r2SCAN run on near-interface Ge2O≡Ge• center with added H in GeO2/Ge(001), depth in Ge = 0.8 Å, relative to interface 1 (remark: one site in one model; a lower structure may be missing; not checked against measurements) finished: energy gained on binding H from an interstitial site 6.3 Å deep in the Ge (positive if bound), with EF at the Ge valence-band maximum = 2.02 eV, binding energy Eb vs. H_i located 6.3 Å into the Ge (EF at mid-gap of Ge, positive = bound) = 2.07 eV, energy gained on trapping H from an interstitial site 6.3 Å deep in the Ge with EF at the bottom of the Ge conduction band = 1.87 eV